1. tetragonal Nb4N3 in #139, neutral missing N atom (VN), most favorable of the nonequivalent N sites, with pure N as the reference for the removed atom: RPBE on rescaled r2SCAN geometries (remark: not checked against measurements) formation energy 1.8 eV